compound; space group; system; method; remark; result
ZrPdAs; Pmmn; (010) face; r2SCAN; -; surface energy 1.34 J/m2
CaMn2F6; I4/mmm; -; r2SCAN+U; -; "largest atomic moment 4.42 μB; magnetisation 0.00 T; lead of parallel spins over the best other order -5 meV per magnetic atom"
Mg17Zn9RuO27; R3m; (11-23) face; r2SCAN; perhaps lowered by a distortion; surface energy 1.98 J/m2
Na2ZnBr4; Pnma; -; r2SCAN+rVV10; -; "shear modulus 7 GPa; Young's modulus 20 GPa"
DyTiSi; P4/nmm; -; r2SCAN; 4f levels left out; calculated band gap 0.00 eV
UAuGa5; P4/mmm; -; r2SCAN; -; formation energy -0.29 eV/atom
Rh31Sn; Pm-3m; -; r2SCAN; -; volume 13.9 Å³/atom
Hg7Cd16OsSe16S8; P1; -; r2SCAN; -; magnetic moment 0.00 μB/atom
delafossite cuprous ferrite; R-3m; neutral O vacancy defect (Vac(O)); r2SCAN+U; -; change of the net moment by a vacancy 0.00 μB
Ca3In2Ge3; Pnma; (114) surface; r2SCAN; -; work function 3.89 eV
Tl2ZrI6; R-3; (0001) face; r2SCAN+rVV10; -; "semilocal electron affinity 4.27 eV; semilocal ionisation energy 6.25 eV"
CaYRuH6; F-43m; -; r2SCAN; -; bulk modulus 77 GPa